{"formula": "α-cristobalite SiO2(101) with 4.9 single silanols per nm²", "case": "band of the bend of OH bonded to Ta (one mode per cell) at the reacting site after the step Ta-O-H* + HfCl4 → Ta-O-HfCl3* + HCl (earlier: TaCl5 binds at O-H and loses Cl as HCl, then H2O replaces the grafted group's Cl with OH, releasing HCl (four times)), 1.6 nm² cell", "xc": "rev-vdW-DF2", "remark": "not checked against measurements; the product may have lower forms", "out-of-plane IR intensity per cell [km/mol]": 39}